DFT results

InAl2Co3Ir3Sc3 (Imm2) by DFT-r2SCAN -> density 9.998 g/cm³, mean distance to the nearest neighbour 2.624 Å, lattice constant a 4.356 Å, lattice constant b 13.06 Å, lattice constant c 6.173 Å, mean distance from Al to its 8 nearest neighbours 2.637 Å